Calculated properties

According to r²SCAN+U, Lu2Mn2O7 (Fd-3m) has a Lu-site Vzz of -29.5 ×10²¹ V/m², an asymmetry parameter η of the Lu EFG tensor of 0.00, an abs(CQ) for Lu of 2485 MHz, a max. NQR freq. (Lu) of 533 MHz, a Mn-site Vzz of 2.83 ×10²¹ V/m² and an asymmetry parameter η of the Mn EFG tensor of 0.00.

According to r²SCAN+rVV10, CsAuThSe3 (Cmcm) has a m*_DOS (electrons) of 1.4 m0, a NC (300 K) of 4.1e+19 per cm³, an energy separation to the next conduction band of 0.00 eV, a hole eff. mass of 0.87 m0, a valence-band density-of-states effective mass of 1.8 m0 and an effective valence band density of states (300 K) of 5.9e+19 per cm³.

According to r2SCAN meta-GGA, TiP-type ZrAs (P63/mmc) has an ε2^inter(0.5 eV) of 49, an ε2^inter(0.75 eV) of 40, an ε2^inter(1 eV) of 34, an ε2^inter(1.25 eV) of 31, an ε2^inter(1.5 eV) of 27 and an ε2^inter(2 eV) of 15.

According to r²SCAN+U, BiNiB3O7 (Aem2) has a ΔE to next VB (same spin) of 0.00 eV.

At the r2SCAN meta-GGA level, Sc2Ni4GaSi3 (P-4m2) shows a lightness in the CIE L*a*b* color space of 72, a colour parameter a* of 1, a CIELAB b* of 2 and a C* of 2.

At the r²SCAN+rVV10 level, C6H8ClNO (P2_1/c) shows an effective mass of electrons at an angle of 4° to the crystallographic a axis of 11 m0.

According to r2SCAN meta-GGA, Hf3Rh2PdGaAl2 (Amm2) has a computed Eg^SOC of 0.00 eV.

At the r²SCAN+rVV10 level, C10H7ClO (Pna21) shows a mh* along c of 3.5 m0, a hole effective mass along the b axis of 14 m0 and an a-axis hole effective mass of 32 m0.

At the r2SCAN meta-GGA level, FrOCN (Ima2) shows an electron effective mass of 0.48 m0.

According to r²SCAN+rVV10, K6Na3GaP4 (P63/mmc) has a m*_DOS (electrons) of 0.28 m0, a NC (300 K) of 3.6e+18 per cm³, an energy separation to the next conduction band of 0.23 eV, a hole eff. mass of 1.2 m0, a valence-band density-of-states effective mass of 4.9 m0 and an effective valence band density of states (300 K) of 2.7e+20 per cm³.

At the r2SCAN meta-GGA level, Heusler Co2HfSn (Fm-3m) shows an elastic stiffness constant C11 of 267 GPa, an elastic stiffness constant C12 of 124 GPa and an elastic stiffness constant C44 of 111 GPa.

At the r²SCAN+rVV10 level, CuIn4AlSe8 (P-42m) shows a basal-plane hole effective mass of 1.2 m0 and a mh* along c of 16 m0.

At the r2SCAN meta-GGA level, Ni2VSe4 (C2/m) shows a maximum sphere-projected spin moment of 1.54 Bohr magnetons.

According to r²SCAN+rVV10, KSbPo2 (C2/c) has a hole effective mass at 11° from the normal to the ab plane of 0.45 m0, a mh at 11° to [100] of 0.86 m0 and a hole effective mass along the b axis of 6.3 m0.

At the r2SCAN meta-GGA level, BaRh2In2 (Fddd) shows a 5p-projected electron count per Ba site in the occupied bands of 5.9, an EF-referenced center of mass of the occupied Ba 5p partial DOS of -13.67 eV, a 4d-projected electron count per Rh site in the occupied bands of 8.6, an EF-referenced center of mass of the occupied Rh 4d partial DOS of -1.96 eV, a 5s-projected electron count per In site in the occupied bands of 1.3 and an EF-referenced center of mass of the occupied In 5s partial DOS of -5.78 eV.

At the r2SCAN meta-GGA level, Pd14PtBi (Amm2) shows a ρλ figure of merit along the worst transport axis of 18.1 ×10⁻¹⁶ Ω m² and a charge-current spin polarization Pj of 10 %.